| compound | symmetry | system | theory | remark | result |
|---|---|---|---|---|---|
| Co4 Sc1 Zn1 | F4̄3m, cubic | neutral cobalt on the zinc site (Co_Zn), periodic cell with 24 atoms | r2SCAN+rVV10 | - | N(E) within ~0.4 eV of E_F 0.898 states/eV per atom; spin polarization around the Fermi energy -57.05 %; M_tot per cell 25.48 μB; largest local spin magnetic moment μ_spin 1.899 μB |
| Mg5 Sc3 | I4/mmm, tetragonal | neutral vacant magnesium site (Va_Mg) (next to 8 Mg), periodic cell with 32 atoms | OFR2 | - | N(E) within ~0.4 eV of E_F 0.919 states/eV per atom |
| Ca10 Hg5 In1 | Cmmm, orthorhombic | dopants on nearby sites | DFT-PBEsol | - | N(E) within ~0.4 eV of E_F 0.912 states/eV per atom; pairwise interaction energy ΔE_int (positive = repulsive) -0.042 eV |
| Rh5Pt | P-62m | neutral Pt vacancy, 36-atom cell | DFT-PBEsol | - | N(E) within ~0.4 eV of E_F 1.670 states/eV per atom |
| Cu1 Rh2 Zr1 | Fm3̄m, cubic | neutral vacant copper site (Va_Cu), periodic cell with 32 atoms | HSE03 | - | N(E) within ~0.4 eV of E_F 0.481 states/eV per atom |
| ordered MoAs₀.₇₅P₀.₂₅ | Pm, monoclinic | - | DFT-HSE06 | doubtful: the average over energy may be far from the value at the Fermi level itself, and can even change the other way | N(E) within ~0.4 eV of E_F 0.431 states/eV per atom |
| Al4 Co1 Ge2 Sc2 | I4/mmm, tetragonal | copper on the germanium site (Cu_Ge), 1 out of 8 | vdW-DF3-opt1 | - | N(E) within ~0.4 eV of E_F 0.375 states/eV per atom |
| Ca3GaO | Pm-3m | Hg substituting for Ga, 1 in 7 | DFT-HSE06 | - | N(E) within ~0.4 eV of E_F 0.414 states/eV per atom |
| Ni5 Pt3 | C2/m, monoclinic | iron on the nickel site (Fe_Ni) (next to 9 Ni and 3 Pt), 1 out of 15 | DFT (LDA) | - | N(E) within ~0.4 eV of E_F 1.449 states/eV per atom; spin polarization around the Fermi energy -45.85 %; M_tot per cell 14.55 μB; largest local spin magnetic moment μ_spin 2.851 μB |
| Ni2 Sn1 Yb1 | Pm3̄m, cubic | - | rMS-RPBEl | - | N(E) within ~0.4 eV of E_F 0.629 states/eV per atom |
| Au1 Y2 Zn5 | P2₁/m, monoclinic | neutral yttrium on the gold site (Y_Au), periodic cell with 32 atoms | DFT-PBEsol | - | N(E) within ~0.4 eV of E_F 0.564 states/eV per atom |
| Mo2 Se4 Te2 Zr1 | - | neutral vacant tellurium site (Va_Te) (next to 1 Mo and 2 Zr) in a sheet, periodic cell with 27 atoms | DFT-HSE06 | - | N(E) within ~0.4 eV of E_F 0.278 states/eV per atom |
| Au1 Ba1 Ga1 Zn2 | I4mm, tetragonal | neutral gallium self-interstitial (Gaᵢ), periodic cell with 25 atoms | vdW-DF3-opt1 | - | N(E) within ~0.4 eV of E_F 0.436 states/eV per atom |
| Cu1 In5 Y1 | P4/mmm, tetragonal | neutral indium on the yttrium site (In_Y), periodic cell with 28 atoms | DFT-PBEsol | - | N(E) within ~0.4 eV of E_F 0.438 states/eV per atom |
| Se1 Zr2 | P6₃/mmc, hexagonal | tellurium on the selenium site (Te_Se), 1 out of 8 | HSE12s | - | N(E) within ~0.4 eV of E_F 0.458 states/eV per atom |
| Ru1 Sn3 Sr1 | I4mm, tetragonal | - | DFT-PBEsol | doubtful: a reported test of magnetic order or of stability may not show what is said of it | N(E) within ~0.4 eV of E_F 0.629 states/eV per atom |
| Fe3 Si1 V2 | P6₃/mmc, hexagonal | - | DFT-r2SCAN | - | N(E) within ~0.4 eV of E_F 0.731 states/eV per atom; spin polarization around the Fermi energy 37.41 %; largest local spin magnetic moment μ_spin 2.040 μB |
| Ag2 Al1 Ba1 | P6₃/mmc, hexagonal | - | r2SCAN+SOC | - | N(E) within ~0.4 eV of E_F 0.514 states/eV per atom |
| In1 Ti2 | I4/mmm, tetragonal | - | rSCAN | - | N(E) within ~0.4 eV of E_F 0.860 states/eV per atom |
| Ca1 Hf1 P4 Y2 | P2/m, monoclinic | neutral hafnium on the yttrium site (Hf_Y) (site 1 of 2), periodic cell with 32 atoms | DFT-r2SCAN | - | N(E) within ~0.4 eV of E_F 0.132 states/eV per atom |
| A15 trivanadium silicide | Pm3̄n, cubic | ruthenium on the vanadium site (Ru_V), 1 out of 24 | DFT-PBEsol | - | N(E) within ~0.4 eV of E_F 1.123 states/eV per atom |
| Cu3 Ni2 Y2 | C2/m, monoclinic | - | HSE03 | - | N(E) within ~0.4 eV of E_F 0.448 states/eV per atom |
| Bi1 In2 Ti5 | I4/mmm, tetragonal | silver on the indium site (Ag_In), 1 out of 8 | TASK | - | N(E) within ~0.4 eV of E_F 0.814 states/eV per atom |
| Eu1 Ga1 Ge1 | P6₃/mmc, hexagonal | neutral europium self-interstitial (Euᵢ), periodic cell with 36 atoms | DFT-PBEsol | doubtful | N(E) within ~0.4 eV of E_F 2.089 states/eV per atom |